DFT results

crystal  symmetry  case  method  remark  result
Y$_2$ZrO$_5$ (yttrium zirconium oxide)  C2/c  -  DFT (PBEsol)  doubtful  hole mass (harmonic mean over directions) 1.256 m_e
ordered NaBr$_{0.75}$Cl$_{0.25}$  Pm$\bar{3}$m  at 1 GPa  DFT-LDA  -  hole mass (harmonic mean over directions) 0.936 m_e
SnMg$_2$SiN$_4$  I$\bar{4}$  (001)-plane biaxial strain: -2%  PBE+D3  -  hole mass (harmonic mean over directions) 1.195 m_e
Sr$_2$TiSnO$_6$ (strontium titanium tin oxide)  I4/m  (100)-plane biaxial strain: -4.5%  DFT (PBEsol)  doubtful  hole mass (harmonic mean over directions) 1.513 m_e
La$_2$YScO$_6$ (lanthanum yttrium scandium oxide)  P3m1  -  WC  -  hole mass (harmonic mean over directions) 3.633 m_e
InAlO$_3$ (indium aluminum oxide)  P6$_3$/mmc  (10$\bar{1}$0) biaxial strain, ε$_∥$ = +2%, ε$_⊥$ = 0  r2SCAN meta-GGA  doubtful  hole mass (harmonic mean over directions) 1.513 m_e
Ga$_5$AlN$_6$ (gallium aluminum nitride)  R3  -1.6% axial strain in the [0001] direction  DFT (PBE)  -  hole mass (harmonic mean over directions) 0.451 m_e; energy relative to the unstrained cell 3.141 meV/atom; uniaxial stress, positive in tension -5.304 GPa
HfSi$_3$O$_8$  C2  fixed GeSi$_3$O$_8$ cell  optB88-vdW  doubtful  hole mass (harmonic mean over directions) 2.646 m_e
Ga2PAs  Cm  +1.6% uniaxial strain along [001]  GLLB-SC  -  hole mass (harmonic mean over directions) 0.215 m_e
Cu$_2$InGaO$_4$ (copper indium gallium oxide)  P$\bar{3}$m1  at 12 GPa  DFT (PBE)  doubtful  hole mass (harmonic mean over directions) 3.040 m_e
ordered Cd$_{0.25}$Zn$_{0.75}$O  Amm2  -  DFT (PBE)  doubtful: the gap is so narrow that the bands may be inverted  hole mass (harmonic mean over directions) 0.197 m_e
GaLi$_5$N$_2$Te  P4/mmm  -  rSCAN  -  hole mass (harmonic mean over directions) 0.610 m_e
GeSiO4  I-4m2  on the lattice of ZrSiO4  DFT (PBE)  doubtful  hole mass (harmonic mean over directions) 5.091 m_e
Cd$_3$Ga$_2$SnO$_8$ (cadmium gallium tin oxide)  Cm  (100)-plane biaxial strain: -2%  PBE+D3(BJ)  doubtful  hole mass (harmonic mean over directions) 2.727 m_e
IrHf$_2$TaO$_8$ (iridium hafnium tantalum oxide)  Cmm2  -  r2SCAN meta-GGA  -  hole mass (harmonic mean over directions) 1.845 m_e
ordered Mg$_{0.5}$Zn$_{0.5}$O  R$\bar{3}$m  +1.2% [11$\bar{2}$0]/[1$\bar{1}$00] shear strain  DFT (PBE)  -  hole mass (harmonic mean over directions) 1.244 m_e; energy relative to the unstrained cell 0.415 meV/atom; shear stress 1.128 GPa
cubic perovskite strontium zirconate  -  at 7.5 GPa  WC  doubtful  hole mass (harmonic mean over directions) 1.230 m_e
YScAlN$_3$ (yttrium scandium aluminum nitride)  P3m1  -  mBJ  -  hole mass (harmonic mean over directions) 0.504 m_e
Ge3Si3N8  Pm  +3% shear strain between [100] and [010]  DFT-LDA  -  hole mass (harmonic mean over directions) 1.211 m_e
B1 magnesium oxide  -  -  PBEsol+D3(BJ)  -  hole mass (harmonic mean over directions) 0.851 m_e
ordered Ge$_{0.75}$Si$_{0.25}$O$_2$  C2/m  +1% axial strain in the [001] direction  r2SCAN meta-GGA  -  hole mass (harmonic mean over directions) 1.309 m_e; energy relative to the unstrained cell 0.641 meV/atom; uniaxial stress, positive in tension 2.467 GPa
TiSi$_2$GeO$_8$  P$\bar{1}$  fixed SnSi$_2$GeO$_8$ cell  r2SCAN meta-GGA  -  hole mass (harmonic mean over directions) 1.510 m_e
Zn$_2$MgS$_2$Te  Imm2  -  r2SCAN+D3(BJ)  -  hole mass (harmonic mean over directions) 0.613 m_e
MoWSe$_2$Te$_2$  P3m1  +1.5% axial strain in the [11$\bar{2}$0] direction  rev-vdW-DF2  -  hole mass (harmonic mean over directions) 1.074 m_e; energy relative to the unstrained cell 2.182 meV/atom; uniaxial stress, positive in tension 2.048 GPa
Ga$_2$Al$_3$PAs$_4$  R3m  -  DFT (PBEsol)  -  hole mass (harmonic mean over directions) 0.185 m_e
ZnTiWO$_6$ (zinc titanium tungsten oxide)  Cm  +2% axial strain in the [100] direction  DFT-LDA  doubtful  hole mass (harmonic mean over directions) 1.750 m_e
TlInI$_2$ (thallium indium iodide)  P4/mmm  -  r2SCAN+rVV10  doubtful  hole mass (harmonic mean over directions) 0.275 m_e
high-temperature clinoenstatite (magnesium metasilicate)  C2/c  (010)-plane biaxial strain: -1%  DFT (PBE)  doubtful  hole mass (harmonic mean over directions) 2.886 m_e
Y$_2$Ni$_2$BiSb (yttrium nickel bismuth antimonide)  R3m  -  DFT (PBEsol)  doubtful: the gap is so narrow that the bands may be inverted  hole mass (harmonic mean over directions) 0.228 m_e
Sb2O2ClBr  -  sheet, +4.8% uniaxial strain in its plane, at right angles to a shortest lattice vector  DFT-LDA  -  hole mass (harmonic mean over directions) 0.908 m_e
A-lanthanum oxide  -  (0001)-plane biaxial strain: +1.6%  TPSS  -  hole mass (harmonic mean over directions) 1.808 m_e
MoWS$_2$Se$_2$  P$\bar{6}$m2  -  rev-vdW-DF2  doubtful  hole mass (harmonic mean over directions) 0.660 m_e